{"formula": "diamond (C)", "case": "substitutional Ni (Ni_{C}), charge -1, spin 3/2, about Td symmetry, nucleus: C with 4 C at 1.52 to 1.54 Å, 5.05 Å from the atom with the most spin, mean of 12 alike", "xc": "DD-PBE0 on HSE06 geometries", "isotropic ¹³C hyperfine coupling constant [MHz]": 1.16, "dipolar ¹³C hyperfine coupling constant T (A∥ = a_iso + 2T) [MHz]": 0.30, "spin density integrated over the atom's Voronoi cell [electrons]": 0.004}
{"formula": "monoclinic Ga2O3", "case": "C-Li pair (C_{O}–Li_{Ga}), charge +1, spin 1/2, on the Ga site with 6 O at a mean 2.00 Å and the O site with 4 Ga at a mean 2.01 Å, about Cs symmetry, nucleus: C with 2 O at 1.39 Å, 1 Ga at 2.01 Å and 1 Li at 2.11 Å, part of the defect and with the most spin", "xc": "HSE06", "remark": "this charge is never the stable one", "isotropic ¹³C hyperfine coupling constant [MHz]": 153, "dipolar ¹³C hyperfine coupling constant T (A∥ = a_iso + 2T) [MHz]": 69.0, "spin density integrated over the atom's Voronoi cell [electrons]": 0.601, "local s-channel spin population (PAW-sphere projection) [electrons]": 0.033, "site-projected net spin of p character (PAW sphere) [electrons]": 0.349}
{"formula": "3C-CSi", "sg": "F-43m", "case": "B-N pair (B_{C}–N_{C}), 3C polytype, charge +1, spin 1/2, about Cs symmetry, nucleus: C with 4 Si at 1.87 to 1.89 Å, 3.1 Å from the atom with the most spin, mean of 2 alike", "xc": "DD-PBE0 on HSE06 geometries", "isotropic ¹³C hyperfine coupling constant [MHz]": 2.10, "dipolar ¹³C hyperfine coupling constant T (A∥ = a_iso + 2T) [MHz]": 2.51, "spin density integrated over the atom's Voronoi cell [electrons]": 0.022}
{"formula": "wurtzite AlN", "case": "C-C pair (C_{N}–C_{N}), charge +3, spin 1/2, about Cs symmetry, nucleus: C with 1 C at 1.34 Å and 2 Al at 2.05 to 2.24 Å, part of the defect and with the most spin", "xc": "DD-PBE0 on HSE06 geometries", "isotropic ¹³C hyperfine coupling constant [MHz]": 23.3, "dipolar ¹³C hyperfine coupling constant T (A∥ = a_iso + 2T) [MHz]": 30.9, "spin density integrated over the atom's Voronoi cell [electrons]": 0.334}
{"formula": "monoclinic HfO2", "case": "C-S pair (C_{O}–S_{O}), charge +1, spin 1/2, on the O site with 3 Hf at a mean 2.08 Å and the O site with 3 Hf at a mean 2.08 Å, about C1 symmetry, nucleus: C with 1 S at 1.72 Å and 3 Hf at 2.20 to 2.37 Å, part of the defect and with the most spin", "xc": "PBEsol on HSE06 geometries", "isotropic ¹³C hyperfine coupling constant [MHz]": 42.1, "dipolar ¹³C hyperfine coupling constant T (A∥ = a_iso + 2T) [MHz]": 49.7, "spin density integrated over the atom's Voronoi cell [electrons]": 0.552}